Calculated properties

compound & case & theory & remark & atom-to-atom spread (1σ) of the initial-state In 1s shift [eV] & most negative deviation of the initial-state indium 1s binding energy from its mean [eV] & highest initial-state In 1s binding energy minus the mean for the same atoms [eV] \\
\hline
low-density a-InGaZnO4 model with ρ = 5.53 g·cm⁻³ & 24 In atoms, pristine, quenched model 4 & r²SCAN & not checked against measurements; a learned potential made the glass & 0.20 & -0.43 & 0.33 \\